Simulation summary

the reaction CCH2OH* → CH2C* + OH* on Co(0001) by rev-vdW-DF2 → length of the breaking C-O bond in the transition state 1.86 Å, magnitude of the imaginary vibrational wavenumber at the saddle point, slab kept rigid 444 cm⁻¹, transition-state net Bader charge of the adsorbate -0.76 e, change in forward activation energy on including zero-point energy -0.08 eV
wurtzite AlN (No. 186), Li-B pair (Li$_\text{Al}$–B$_\text{Al}$), in its lowest form at each charge by r²SCAN (remark: not checked against measurements) → minimum principal component of the elastic dipole tensor, charge state -2, Fermi level at the valence band maximum (positive for expansion) -21.7 eV, second-largest principal value of the elastic dipole tensor P$_{ij}$ at q = -2 with the Fermi level at the valence band edge (positive sign for expansion) -1.7 eV, largest eigenvalue of the defect force-dipole tensor at charge -2, with the Fermi level at the valence band edge (positive when the defect expands the lattice) 2.2 eV
non-crystalline HfO$_2$ with 6.7 surface OH groups per square nanometer, reaction nPrCOOH → C4H7O2* + H* (by O-H scission; nPrCOOH = butanoic acid), 1.19 nm² cell, gas at 10 Pa by transition-state theory on ωB97M-V//r2SCAN+rVV10 (remark: r2SCAN+rVV10 missed its lab check on sticking probabilities; no saddle was found; one patch of a glass that a learned potential made; other bonds change too; the product can fall back, so it assumes a further step that takes 1 s) → lg(r$_{net}$ / s⁻¹) per site, competing pathways excluded, T = 150 °C 4.3, lg(r$_{net}$ / s⁻¹) per site, competing pathways excluded, T = 250 °C 1.3, lg(r$_{net}$ / s⁻¹) per site, competing pathways excluded, T = 350 °C -1.2, lg(r$_{net}$ / s⁻¹) per site, competing pathways excluded, T = 450 °C -3.0
gaseous BHEt2, name: diethylborane by ωB97X-D3(BJ) → zero-point energy 3.892 eV
melt-quenched amorphous InGaZnO$_4$ (quench rate 3 K/ps), Ga atom (bonded to 4 O; 3.75 Å from the defect) at an O vacancy (charge +2; the missing O was bonded to 3 In; nearest metals In at 2.2 Å, In at 2.3 Å, In at 2.4 Å, Zn at 2.8 Å and Ga at 3.4 Å) by r²SCAN (remark: not checked against measurements; a learned potential made the glass; includes a lasting rearrangement of the glass; without the cell's charged background, about 0.2 eV higher per unit of positive charge; with the core hole its sign may differ) → initial-state Ga 1s core-level shift (CLS) from the mean Ga binding energy in the defect-free film 0.21 eV, initial-state Ga 1s core-level binding energy shift relative to the same atom in the defect-free structure 0.39 eV
dissociative electron attachment to gas-phase CClBr$_2$I yielding I⁻ and CClBr$_2$ by PBE0-D3(BJ)//ωB97X-D3(BJ) (remark: not checked against measurements) → thermochemical onset at 0 K -1.42 eV
β-Si$_3$N$_4$, vacancy-O pair (V$_\text{N}$–O$_\text{N}$), charge -1, spin 1/2, on the N site with 3 Si at a mean 1.73 Å and the N site with 3 Si at a mean 1.74 Å, about Cs symmetry by HSE → summed spin population Σρ(N) 0.24 electrons, summed spin population Σρ(O) 0.03 electrons, summed spin population Σρ(Si) 0.73 electrons
splitting of a free Al(CF$_3$)Cl$_2$ molecule into neutral Al(CF$_3$)Cl and Cl fragments by r2SCAN-D4//ωB97X-D3(BJ) (remark: not checked against measurements) → D_0 4.91 eV
5-layer stack of BN in Ab Bc Ca Ac Ba stacking, sites lettered from the bottom, anions in capitals by r2SCAN+rVV10 → lattice constant a (taken from the isolated layer and kept fixed) 2.498 Å
gaseous Cr(CO)5(N2) by PBE0-D3(BJ) → molecular dipole 1.18 D, highest occupied molecular orbital (HOMO) energy -7.15 eV, theoretical frontier orbital energy gap 5.40 eV, ZPVE 136.0 kJ/mol, S⦵(298 K) 473 J/(mol K), harmonic frequency of the strongest IR band 2092 cm⁻¹
bare Ru(0001) versus methylated amorphous SiO2 (a model of SiOCH), with 2.8 Si-CH3 and 1.4 OH per nm², initial uptake of bis(ethylcyclopentadienyl)ruthenium after the inhibitor 1,2-ethanedithiol (100 Pa; a full layer wherever it stays), precursor at 10 Pa by transition-state theory on optB88-vdW//r2SCAN+rVV10 (no better than guessing on published processes) (remark: r2SCAN+rVV10 missed its lab check on sticking probabilities; first steps on ideal surfaces, not a film's selectivity; one patch of a glass that a learned potential made; the limits are for a further step that takes 1 s or no time; the slab may have a lower form; this approach missed its lab check on selectivity; uptake on Ru(0001) is rough; uptake on SiOCH may be too high) → minimum log10 ratio of the uptake rate on Ru(0001) to that on SiOCH at 150 °C 7.6, upper estimate of log10 of the uptake rate on Ru(0001) relative to SiOCH at 150 °C 11.3
Ta_W defect in freestanding single-layer 2H-WSe$_2$ at +2% biaxial strain by r2SCAN+rVV10 (remark: such values missed their lab check) → (0/1−) thermodynamic transition level above the valence band edge 0.46 eV, (0/1−) thermodynamic transition level below the conduction band edge 0.99 eV, vacuum-aligned ε(0/-1) -4.97 eV
coincidence interface of Cu(111) with two sheets of 2H-MoS2, matched at 19:12 surface cells, rotated by 6.6°, MoS2 strained by -0.2% and -0.2% by rev-vdW-DF2 (remark: not checked against measurements; an idealized interface) → work of cleaving inside the Cu, leaving its interfacial layer attached 2.90 J/m²
GaP (No. 216), slip by 1/6[11$\bar{2}$] on the (111) plane, in the glide set, under 3% compressive strain along the plane's normal, counting the work against that constant stress by HSE06 on r2SCAN geometries (remark: not checked against measurements) → unstable stacking energy, atoms relaxed only perpendicular to the fault plane 1594 mJ/m², generalized stacking fault energy (GSFE) at the end of the slip path, relaxed only normal to the fault plane 54.2 mJ/m²
solid Zr(C4H14NSi2)(OiPr)(C5H5)2 (C4H14NSi2 has SMILES C[SiH](C)[N-][SiH](C)C), molecular crystal, space group P21/c, 4 formula units per primitive cell, an ordered model of a disordered crystal by rev-vdW-DF2 → ρ 1.357 g/cm³, lattice parameter along the unique axis 15.578 Å
oxidation of the Si–Ge bond in SiGe (modeled by the cluster SiH$_2$(GeH$_3$)-GeH$_3$) by H$_2$O$_2$ combined with HF in aqueous solution, 3 further explicit waters, etchant at 1 mol/L, its parts already together, one-step oxidation by ωB97M-V/C-PCM//B3LYP-D4 (remark: this method missed its lab check) → Gibbs free energy of the reactant complex relative to the separated reactants at 25 °C 43.6 kJ/mol, Gibbs energy of the transition state relative to the separated reactants (Si-O forms, Ge-O forms, Si-Ge breaks, O-O breaks and 4 H transfers, 25 °C) 140.2 kJ/mol, ΔG(separated reactants → product complex) at 25 °C -390.4 kJ/mol
initially bare anatase TiO2(101), after adsorbing 3.4 HBr per nm², 1.16 nm² cell by rev-vdW-DF2//r2SCAN+rVV10 → shift of the vacuum level from the unmodified surface, relative to the potential deep in the slab 0.61 eV
C (No. 227), under a constant hydrostatic tension of 2 GPa, in tension along [111], other stresses relaxed, stress and strain counted from the hydrostatic state by r²SCAN → volumetric strain at a tensile strain of 1% 0.9 %, volumetric strain at a tensile strain of 2.5% 2.3 %, volumetric strain at a tensile strain of 5% 4.6 %, volumetric strain at a tensile strain of 7.5% 6.9 %, volumetric strain at a tensile strain of 10% 9.3 %, volumetric strain at a tensile strain of 12.5% 11.5 %
non-crystalline Al$_2$O$_3$ carrying 7.2 OH per nm² of surface, Al atom (bonded to 3 Cl, and to O of the surface) of intact adsorbed AlCl3, coverage 0.90 per nm² by r2SCAN ΔSCF on r2SCAN+rVV10 geometries (remark: its lab check passed, but had no case like this; one small patch, and a learned potential made the glass; the surface is metastable, as it has a lower form; a bond of the surface opens) → ΔBE(Al 2p3/2) vs. the substrate peak 0.84 eV, Al 2p3/2 XPS shift due to initial-state effects, measured from the substrate's own peak 0.75 eV, ΔBE_final(Al 2p3/2) vs. substrate peak 0.09 eV
Cl–Si(100)(2×1) with one Si–Cl bond per dimer atom, surface Cl atom (bonded to Sn of the adsorbate; 2.9 Å above the adsorbate-free surface's top heavy atom) beside reacted Sn(NMe2)4 (split into C4H12Cl2N2Sn (with Cl2 from the slab, with no bond to the surface) and 2 × C2H6N (on Si)), coverage 0.85 per nm² by r2SCAN+rVV10 (remark: other products may be lower) → Cl(surface)-Sn(adsorbate) bond distance 2.42 Å
WAlB MAB phase, (111) top surface, current along [10-1], single crystal with fully diffuse surfaces by r2SCAN + a Boltzmann size-effect model (remark: not checked against measurements; its bulk resistivity comes from a calculation that missed its lab check) → film resistivity ρ at t = 5 nm, T = 295 K 32.5 micro-ohm cm, film resistivity ρ at t = 10 nm, T = 295 K 24.8 micro-ohm cm, film resistivity ρ at t = 20 nm, T = 295 K 20.4 micro-ohm cm
P21/c Hf$_{0.5}$Zr$_{0.5}$O$_2$ with 9.38% of the cations replaced by Ge, stress-free, one quasi-random Zr15Hf14Ge3O64 cell by r2SCAN+rVV10 → average QTAIM atomic charge of Ge 2.52 e, average QTAIM atomic charge of Hf 2.72 e, average QTAIM atomic charge of Zr 2.68 e, average QTAIM atomic charge of O -1.34 e
amorphous ternary oxide containing indium and zinc in a mole ratio of 2 to 1, In atom (bonded to 6 O; 3.88 Å from the defect) at an O vacancy holding two H (charge +2; as one H on metal and a hydroxyl; the missing O was bonded to 2 In and 2 Zn; nearest metals In at 2.0 Å, Zn at 2.1 Å, In at 2.7 Å, Zn at 3.3 Å and Zn at 3.4 Å) by r²SCAN (remark: such values missed their lab check, which had only other elements; a learned potential made the glass) → quadrupole coupling constant C_Q of ¹¹⁵In 286 MHz, quadrupole asymmetry parameter η 0.59
dissociative electron attachment to gas-phase SbHF yielding H⁻ and SbF by CCSD(T)//ωB97X-D3(BJ) (remark: not checked against measurements) → thermochemical onset at 0 K 1.80 eV